crystal, system, functional, remark, (+2/+1) charge transition level above the a-Si3N4 VBM [eV]
interstitial B near the interface of SiO2 on Si3N4, "1.1 Å into the amorphous Si3N4 from interface 2, bonded to 1 N + 2 O at charge +3, bonded to 1 N + 1 O + 1 Si at charge -1", HISS, one site in one model; a metastable level in HSE06; the glass itself may hold the carrier; includes a wider rearrangement of the stack; its rebonding leaves an atom further out short of a bond; the defect moves or rebonds away from this site; the same calculation in HSE06 missed its lab check, 0.94